At the PBEsol level, Sc₂GeTe₄ (Fd3̄m) shows a c44 of 8.16 GPa, a Poisson's ratio from the Hill-averaged bulk and shear moduli of 0.414, a polycrystalline longitudinal sound velocity of 3.224 km s⁻¹, a vt (polycrystal) of 1.233 km s⁻¹ and a Debye temperature derived from elastic moduli of 132.4 K.